DFT results

Calculations on a SrAu11In(11-1) slab in C2/m, no. 12 (slab: large) with the study of adsorption in BEEF-vdW (on RPBE's structures) yield a standard deviation σ_BEEF of the binding energy of adsorbed COOH of 0.20 eV, a standard deviation σ_BEEF of the binding energy of adsorbed HCOO of 0.28 eV and a Bayesian error estimate σ for the difference in COOH and HCOO adsorption energies (BEEF-vdW) of 0.21 eV.
As measured, GaP (F-43m) has an ionisation energy of 5.86 eV and an electron affinity of 3.61 eV. Calculations on a 2H-GaP(10-10) slab with band alignment in G0W0 (on r²SCAN's bands) yield a G₀W₀ ionisation potential (IP) of 6.05 eV and a G0W0 electron affinity of the most stable surface of 3.68 eV.